Calculated properties

We ran RPBE on Ta diffusion along the (21-31) twin boundary in hcp Ru (remark: the same calculation in r2SCAN missed its lab check) and found that its activation energy for migration of the Ta–vacancy pair on Ru sites along [1̄21̄3̄] is 2.15 eV and its migration barrier of the pair of substitutional Ta and a vacancy on Ru sites (in the plane, perpendicular to [-12-1-3]) is 2.15 eV.